DFT results

We ran PBEsol on r2SCAN+rVV10 geometries on a shorted PbZr0.5Ti0.5O3-based FeCAP (P4mm phase, (001) orientation) with Ni(001) electrodes (16 cation planes thick, ending in (Zr,Ti)O2 below and PbO above, ordered alloy, fcc Ni strained to fit the film, single domain) (remark: not checked against measurements; an interface reacted) and found that its E_up − E_down per unit area is -0.40 J/m².